Ba$_3$GeNb$_{32}$O$_{56}$ [Pm, No. 6]
functional: DFT (r2SCAN)
formation energy: -2.7 eV/atom

t-Bi$_2$Pt
functional: r²SCAN+D4
formation energy: -0.2 eV/atom

ZnGeTe2 [P3m1]
functional: r²SCAN+rVV10
formation energy: -0.3 eV/atom

manganese gallium oxide (MnGaO$_3$) [C2/m, No. 12]
functional: hybrid DFT (HSE06)
formation energy: -1.9 eV/atom

Cs-K compound Cs$_2$K [P4$_2$/mnm, No. 136]
functional: DFT (r2SCAN)
formation energy: 0.0 eV/atom

Sc3BO6 [Pnma]
functional: DFT (r2SCAN)
formation energy: -3.5 eV/atom

Ni-Zn compound NiZn$_2$ [P$\bar{3}$m1, No. 164]
functional: DFT (r2SCAN)
formation energy: -0.1 eV/atom

scandium germanide (ScGe) [P6$_3$/mmc, No. 194]
functional: DFT (PBEsol)
formation energy: -0.8 eV/atom

Gd$_3$La$_9$OCl$_{34}$ [Pm, No. 6]
functional: DFT (r2SCAN)
formation energy: -2.8 eV/atom

aluminum telluride (AlTe) [C2/m, No. 12]
functional: r²SCAN+rVV10
formation energy: -0.4 eV/atom

SnGeN$_2$ [I$\bar{4}$2d, No. 122]
functional: HSE06+D3
formation energy: 0.3 eV/atom

Sb$_4$Te [P$\bar{3}$m1, No. 164]
functional: r²SCAN+D4
formation energy: 0.0 eV/atom

Ga$_6$CdMg$_{16}$PbAg$_8$S$_{32}$ [P1, No. 1]
functional: r²SCANh
formation energy: -1.1 eV/atom

Sc2MoSi2 [C2/m]
functional: DFT (r2SCAN)
formation energy: -0.7 eV/atom

GaGe$_2$Si$_{15}$Te$_2$ [Cmc2$_1$, No. 36]
functional: r²SCAN+D4
formation energy: 0.0 eV/atom

Ba-Ti-Bi compound Ba$_4$TiBi$_4$ [P$\bar{4}$2$_1$c, No. 114]
functional: r²SCAN+rVV10
formation energy: -0.8 eV/atom

gallium aluminum oxide (Ga$_7$AlO$_{12}$) [P$\bar{1}$, No. 2]
functional: DFT (r2SCAN)
formation energy: -2.2 eV/atom

cubic RbCdF3 [Pm-3m]
functional: DFT (r2SCAN)
formation energy: -2.7 eV/atom

calcium tin niobium fluoride (Ca$_7$SnNb$_8$F$_{48}$) [Cm, No. 8]
functional: DFT (r2SCAN)
formation energy: -3.5 eV/atom

Na$_2$As$_7$Te$_{12}$ [C2/m, No. 12]
functional: DFT (r2SCAN)
formation energy: -0.1 eV/atom

manganese titanium nitride (MnTi$_2$N$_3$) [I4/mmm, No. 139]
functional: DFT (r2SCAN)
formation energy: -1.5 eV/atom

Ca5V3O13 [P-6]
functional: r²SCAN+U
formation energy: -3.0 eV/atom

strontium beryllium oxide (SrBe$_4$O$_5$) [C2, No. 5]
functional: HSEsol
formation energy: -2.9 eV/atom

InAsSe$_3$ [R$\bar{3}$, No. 148]
functional: r²SCAN+rVV10
formation energy: -0.3 eV/atom

Ti$_2$Th$_2$AlRbO$_{10}$ [P2$_1$/c, No. 14]
functional: DFT (PBEsol)
formation energy: -3.3 eV/atom

ilmenite-type ZnGeO$_3$
functional: DFT (r2SCAN)
formation energy: -1.7 eV/atom

Sr2Y2(CN2)5 [C2/m]
functional: DFT (r2SCAN)
formation energy: -0.9 eV/atom

cesium niobium oxide (CsNb$_4$O$_{10}$) [P$\bar{1}$, No. 2]
functional: DFT (r2SCAN)
formation energy: -2.8 eV/atom

PbFe7(SO4)8(OH)7·H2O [P1]
functional: r²SCAN+U+rVV10
formation energy: -1.5 eV/atom

SnMg$_2$GeAs$_4$ [I$\bar{4}$2m, No. 121]
functional: HSE06+D3
formation energy: -0.3 eV/atom

GaGeH$_3$CO$_3$ [P$\bar{1}$, No. 2]
functional: r²SCAN+D4
formation energy: -1.1 eV/atom

Ni-Au compound NiAu$_3$ [P4/mmm, No. 123]
functional: DFT (r2SCAN)
formation energy: 0.1 eV/atom